Compound & System & Method & Remark & q$_{ads}$ (Bader, net) [e] & ΔΦ [eV] \\
\hline
trimethylgallium, Ga(CH3)3, on bare Ta(110) & undissociated, 0.81 molecules/nm² & r²SCAN+rVV10 & at best metastable, as a reacted form is lower in r2SCAN+rVV10 & -0.81 & -0.64 \\